DFT results

SrCu2GeS4 [P3221] was studied in r²SCAN, averaged at 300 K, over all directions, where its average hole effective mass equals 1.11 m_0.

Within r²SCAN+rVV10, without spin-orbit coupling, averaged at 300 K, over all directions, monoclinic Li₃Ni₄SbO₈ [C2/m] is found to have an average hole effective mass of 1.97 m_0.

Within r²SCAN+rVV10, averaged at 300 K, 2H-silver aluminate is found to have an average hole effective mass of 2.56 m_0.

Within r²SCAN+rVV10, without spin-orbit coupling, averaged at 300 K, over all directions, monoclinic GeSeS [P2₁/c] is found to have an average hole effective mass of 2.23 m_0.

Within r²SCAN+rVV10, without spin-orbit coupling, averaged at 300 K, over all directions, tetragonal Ga₄GeSb₂Te [I4̄2m] is found to have an average hole effective mass of 0.29 m_0.

zinc-blende GeSi was studied in r²SCAN+rVV10, averaged at 300 K, where its average hole effective mass equals 0.25 m_0.

Within r²SCAN, averaged at 300 K, over all directions, orthorhombic Ca₂GeO₄ (calcium orthogermanate) [Pnma] is found to have an average hole effective mass of 5.01 m_0.

orthorhombic BiMg₂O₂(AsO₄) [Cmcm] was studied in r²SCAN+rVV10, without spin-orbit coupling, averaged at 300 K, over all directions, where its average hole effective mass equals 3.25 m_0.